{"formula": "Pd0.75Rh0.25Te", "sg": "P63/mmc, hexagonal", "case": "random alloy", "xc": "r2SCAN", "average NN distance d(Pd–Pd) [Å]": 2.87, "mean Pd–Rh NN distance [Å]": 2.89, "mean Pd–Te NN distance [Å]": 2.81, "average NN distance d(Rh–Rh) [Å]": 2.94, "mean Rh–Te NN distance [Å]": 2.73}